H-terminated Si(110) (one H per surface Si atom), etch step (*Si)(*SiH)2SiF + HF(g) + HF(g) → (*Si)(*SiH)SiF2 + *SiH2 + HF(g) (HF breaking the Si-Si chain bond, with a second HF as the proton's relay), supercell cross-section 1.25 nm²; HSE06-D3(BJ)//r2SCAN+rVV10 (remark: r2SCAN+rVV10 missed its lab check on barriers; a lower path may exist); activation barrier (from the adsorbed state): 2.35 eV; transition-state energy (relative to the separated reactants): 1.69 eV; reverse barrier (from the adsorbed products): 2.18 eV
RuSi (Pm-3m), free-standing [100] nanowire (d = 0.47 nm), 4 atoms per unit cell, composition Ru2Si2; DFT (r2SCAN); mean change in bond length on relaxing from the ideal cut: -5.0 %; largest distance between nuclei across the wire: 2.7 Å
the reaction CH3OH* → CH3O* + H* on Al-terminated γ-TiAl(110); harmonic transition-state theory on rev-vdW-DF2 (remark: this method missed its lab check on barriers); log10 of the forward rate constant in s⁻¹ (200 °C): 11.0; log10 of the forward rate constant in s⁻¹ (300 °C): 11.3; log10 of the forward rate constant in s⁻¹ (400 °C): 11.6; log10 of the backward rate constant in s⁻¹ (300 °C, per site at unit coverages): 0.0; log10 of the reaction probability per collision from the gas (300 °C): 0.0
wurtzite AlN with La on 16.7% of the cation sites, with the dopants filling whole columns along c, stress-free, Al40La8N48 cell, lowest unconstrained path found for polarization reversal in 48 formula units; DFT (PBEsol) (remark: not checked against measurements); switching barrier: 81.8 meV per formula unit
SnF4(001), reaction Sn(acac)2* + F* + Hacac(g) → Sn(acac)3* + HF(g) at a top Sn atom (originally bonded to 6 F), 1.65 nm^2 surface supercell; r2SCAN+rVV10 (remark: not checked against measurements; a state may be metastable; crowded by its periodic images); reaction energy of the ligand's uptake: 0.64 eV
one W atom on suspended single-layer 1H-TaS2 containing one Ta vacancy; RPBE on rev-vdW-DF2 geometries (remark: the same calculation in r2SCAN+rVV10 missed its lab check); binding energy (at its deepest site, against the free atom, positive if bound): 12.36 eV; energy relative to an adatom on the pristine sheet (at its deepest site): -7.31 eV
oxygen vacancy in amorphous indium–gallium oxide (In:Ga atomic ratio 1:5); DFT (r2SCAN) (remark: a learned potential made the glass; not checked against measurements); standard deviation over sites of the lowest single-hop barrier (charge +2, the vacancy moves): 0.39 eV
Al(Me-amd)Cl2 adsorbed on Al/Co-terminated CoAl(110), Me-amd: N,N'-dimethylacetamidinate; r2SCAN+rVV10//rev-vdW-DF2 (remark: the same calculation in rev-vdW-DF2 missed its lab check on binding energies; the slab's lower magnetic state isn't used); harmonic free energy of adsorption at 10 Pa (200 °C): -0.73 eV; harmonic free energy of adsorption at 10 Pa (300 °C): -0.39 eV; harmonic free energy of adsorption at 10 Pa (400 °C): -0.05 eV
t-BaTiO3, 180° domain wall, (100) wall plane, with a and b clamped to SrTiO3; DFT (PBEsol) (remark: the same calculation in r2SCAN+rVV10 missed its lab check); wall width 2ξ of a tanh profile: 2.2 Å
SiFI3/MoSi2(110) (tetragonal phase, Mo/Si-terminated); RPBE//rev-vdW-DF2 (remark: the same calculation in rev-vdW-DF2 missed its lab check); adsorption energy (negative if bound): -1.46 eV; formation energy (against HF(g), SiH4(g), HI(g) and H2(g)): -4.27 eV
OH-terminated amorphous SiO2 (4.1 OH nm⁻²), reaction O-H* + MoO2Cl2 → O-MoO2Cl* + HCl at a full inhibitor layer of butyl(dimethylamino)dimethylsilane (bound by SiMe2(nBu)(NMe2) + H* → SiC6H15* + C2H7N; 2.1 per nm²), less one molecule per cell,, 1.45 nm² supercell, gas pressure 10 Pa; transition-state theory on optB88-vdW//r2SCAN+rVV10 (remark: not checked against measurements; one patch of a glass that a learned potential made; the slab has a lower form; with estimated vibrations); log10 of the net rate per site in s⁻¹, ignoring competing reactions (250 °C): -0.5; log10 of the net rate per site in s⁻¹, ignoring competing reactions (400 °C): -0.6; log10 of the net rate per site in s⁻¹, ignoring competing reactions (550 °C): -0.6
amorphous HfO2 with 6.7 OH per nm², surface Hf atom (bonded to 6 O, and to N of the adsorbate; 3.8 Å below the adsorbate-free surface's top heavy atom) beside intact adsorbed benzotriazole, coverage 0.84 per nm²; HSE06 ΔSCF on r2SCAN+rVV10 geometries (remark: its lab check passed, but had no case like this; one small patch, and a learned potential made the glass; its calibration, in a metal, may not carry over; less sure for a transition metal in a compound); core-level Hf 4f7/2 binding energy (from the vacuum level of the adsorbate-free surface, calibrated to one measured line): 20.25 eV
one layer of pseudomorphic Ag on W(110); r2SCAN+rVV10 (remark: the clean slab's structure differs between functionals; the added element's arrangement is assumed); d-band centre of top-layer Ag relative to the Fermi level: -4.52 eV
gaseous GaBr3(PMe3), name: tribromo(trimethylphosphine)gallium; ωB97M-V//ωB97X-D3(BJ); change in the cation's energy on relaxing from the neutral's geometry: -0.56 eV
one extra H2O molecule (intact or dissociated into two OH groups) in amorphous In-Ga-Zn-O (In:Ga:Zn = 2:1:2), charge 0, as two hydroxyls, with O bonded to Ga at 2.10 Å, Zn at 2.19 Å, In at 2.28 Å, and O bonded to Ga at 1.92 Å, Zn at 2.20 Å, In at 2.22 Å; DFT (r2SCAN) (remark: a learned potential made the glass); highest harmonic wavenumber of the defect's atoms, with the host held: 3614 cm-1; mean Bader charge of that O: -1.28 e
the gas-phase ion-pair formation e⁻ + CuCl(PF3) → CuCl⁻ + PF3⁺ + e⁻; B2GP-PLYP-D3(BJ)//ωB97X-D3(BJ) (remark: not checked against measurements); thermochemical threshold energy at 0 K: 11.65 eV
+2 charged peroxide defect (self-trapped holes) in melt-quenched amorphous InGaZnO4 (270 K/ps), mean of sites at the valence band edge; hybrid DFT (HSE06) (remark: a learned potential made the glass; not checked against measurements, and a related check on crystals missed); transition level below conduction band (+2/0): 1.77 eV; transition level above valence band (+2/0): 0.71 eV
gas-phase dissociative ionization e⁻ + ZrMeCl2 → ZrMeCl + Cl⁺ + 2 e⁻; r2SCAN-D4//ωB97X-D3(BJ) (remark: not checked against measurements; a ground state's spin is unsure); thermochemical threshold energy at 0 K: 18.40 eV
amorphous form of HfOF2, reaction HfBr3* + F* → Hf vacancy + HfFBr3(g) at a top Hf atom (originally bonded to 6 F), 1.39 nm^2 surface supercell; RPBE//r2SCAN+rVV10 (remark: not checked against measurements; a state may be metastable; one site of one small amorphous model); desorption energy of the etch product: -0.37 eV
polar orthorhombic (space group No. 29) Hf0.5Zr0.5O2 with Si on 6.25% of cation sites and uncompensated V_O on 3.12% of the O sublattice, 0 GPa, Hf15Zr15Si2O62 quasirandom supercell, single configuration; r2SCAN+rVV10 (remark: not checked against measurements; the polar phase is strongly distorted; uncertain, as one strain is very soft); Hill bulk modulus: 194 GPa; Hill shear modulus: 81 GPa
aqueous [Ga(C2H7NO)(H2O)4]³⁺, octahedral, singlet, ligand bound by 1 alcohol OH and 1 amine N, protonated at coordinated alcohol O; ligand, in any protonation state: ethanolamine; B3LYP-D4/C-PCM with 12 explicit outer waters; mean bond length from Ga to the ligand's alcohol OH: 2.020 Å; mean bond length from Ga to the ligand's amine N: 2.059 Å; mean bond length from Ga to water: 1.998 Å; number of hydrogen bonds donated to the outer waters: 9; number of hydrogen bonds accepted from the outer waters: 0.00
fully oxygen-covered TiN(111), with the O adatoms extending the N sublattice and a third of them carrying H, Hf atom (bonded to 4 O, and to O of the surface) of intact adsorbed Hf(OMe)4, surface coverage 1.08 nm⁻²; r2SCAN+rVV10 (remark: an idealized termination); shortest bond length Hf-O: 1.93 Å; longest bond length Hf-O: 2.01 Å; bond length Hf-O (to the surface): 2.16 Å; height above the adsorbate-free surface's top heavy atom: 2.2 Å
Au⁻ formation via the gas-phase ion-pair process Au(NH3) + e → Au⁻ + NH3⁺ + e; CCSD(T)//ωB97X-D3(BJ) (remark: not checked against measurements); thermochemical threshold energy at 0 K: 8.38 eV
an isolated pair of neutral Ga and Ru atoms, lowest electronic state found, relative to the separate atoms; scalar-relativistic r2SCAN (remark: not checked against measurements); interaction energy (0.7 Å apart): 611.4 eV; interaction energy (0.8 Å apart): 364.7 eV; interaction energy (0.9 Å apart): 226.4 eV; interaction energy (1 Å apart): 142.6 eV; interaction energy (1.1 Å apart): 90.13 eV; interaction energy (1.2 Å apart): 57.00 eV